| Compound | Case | Functional | Remark | Result |
|---|---|---|---|---|
| α-cristobalite SiO2(101) slab bearing 4.9 single silanols (≡Si-OH) per square nanometer of surface | band of the O-H stretch of OH bonded to Hf and Si (one mode per cell) at the reacting site after the step O-HfCl3* + NH3 → O-HfCl2(NH2)* + HCl (earlier: HfCl4 binds at O-H and loses Cl as HCl), lateral cell size 1.6 nm² | DFT (PBEsol) | not checked against measurements; the product may have lower forms | IR band intensity per simulation cell (electric field along the surface normal) 13 km/mol |
| Cr-doped monoclinic ZrO2 (P21/c) with Cr on 6.25% of cation sites and charge-compensating vacancies on 1.56% of O sites | 0 GPa, Zr30Cr2O63 quasirandom supercell, single configuration | r²SCAN+rVV10 | not checked against measurements | energy referenced to the polar Pca21 structure -31.6 meV per formula unit |